Crystal, Symmetry, System, Method, ΔEf [eV]
tetragonal V2MoFe, P4/mmm, "neutral missing molybdenum atom, 32-atom cell, μi = μi(pure element)", r²SCAN, 2.56